First-principles data

Within ωB97X-D3(BJ), gaseous GeFCl3⁻ (doublet, anion of: trichlorofluorogermane) is found to have a Ge–F separation of 1.762 Å, a shortest Ge–Cl bond length (central atom to ligand) of 2.221 Å, a longest Ge(center)–Cl(ligand) distance of 2.347 Å, a θ_min(Cl–Ge–Cl) of 103 degrees, a maximum Cl–Ge–Cl valence angle of 150 degrees and a smallest angle between Ge–Cl and Ge–F bonds at the same Ge atom of 95 degrees.